Simulation summary

| Compound | Symmetry | Method | Binding energy of the direct exciton with the ions' screening [eV] | Radius of the direct exciton with the ions' screening [Å] |
|---|---|---|---|---|
| InLi4NaO4 | P2/m | Pollmann-Büttner model on r²SCAN+rVV10, with the ions' screening | 0.2055 | 4.8 |